DFT results

Mg3Au2Ag2 (R-3m), (0001) surface, 20.1 Å film by DFT (PBEsol) => specific surface energy 1.1 J/m²
Au1 Pd3 Sn6 (R-3m, rhombohedral), (11-20) slab, 6.6 Å film by DFT (PBEsol) => specific surface energy 0.8 J/m²
TaRuCo2 (I4/mmm), (100) surface, 5.5 Å film by r2SCAN meta-GGA => specific surface energy 3.2 J/m²
Ba2 Cl1 In1 O3 (P4/nmm, tetragonal), (100) slab, 8.4 Å film by HSE06 hybrid DFT => specific surface energy 0.7 J/m²
Ca5Pd4Ag (P4/mmm), (101) surface, 13.7 Å film by HSE06 hybrid DFT (remark: doubtful: it includes the strain energy of another functional's geometry) => specific surface energy 1.1 J/m²
Pd1 Zn5 (Amm2, orthorhombic), (110) slab, 7.0 Å film by DFT (PBEsol) => specific surface energy 0.9 J/m²
MgTiIrAl (F-43m), (110) surface, 17.5 Å film by WC (remark: doubtful: it includes the strain energy of another functional's geometry) => specific surface energy 1.9 J/m²
Co1 Ir1 Ta4 (P4/mcc, tetragonal), (101) slab, 5.9 Å film by PET-OMat-S (machine-learned potential) => specific surface energy 2.5 J/m²
ordered Sc₀.₅Ga₀.₅N (Cm, monoclinic), (010) slab, 6.7 Å film by SG4 (remark: doubtful: it includes the strain energy of another functional's geometry) => specific surface energy 1.4 J/m²
sodium iron trifluoride (NaFeF₃) (Pnma, orthorhombic), (100) slab, 8.5 Å film by r2SCAN meta-GGA => specific surface energy 0.6 J/m²
ordered In₀.₈Ga₀.₂N (Imm2, orthorhombic), (100) slab, 6.9 Å film by HSE06 hybrid DFT => specific surface energy 1.5 J/m²
Al1 Au2 Ca1 (R-3m, rhombohedral), (11-20) slab, 8.9 Å film by r2SCAN+D3(BJ)-ATM => specific surface energy 1.2 J/m²
Te4 Ti5 (I4/m, tetragonal), (110) slab, 14.3 Å film by r2SCAN+SOC (remark: doubtful: it includes the strain energy of another functional's geometry) => specific surface energy 0.4 J/m²
Mo1 Pt3 (I4/mmm, tetragonal), (100) slab, 5.8 Å film by HSE06 hybrid DFT (remark: doubtful: it includes the strain energy of another functional's geometry) => specific surface energy 2.6 J/m²
In1 Mg2 Rh3 (P4/mmm, tetragonal), (101) slab, 11.9 Å film by rev-vdW-DF2 (remark: doubtful: it includes the strain energy of another functional's geometry) => specific surface energy 1.9 J/m²
ordered Hf₀.₅Ti₁.₅P (I4mm, tetragonal), (100) slab, 7.2 Å film by SCAN+rVV10 (remark: doubtful: it includes the strain energy of another functional's geometry) => specific surface energy 2.3 J/m²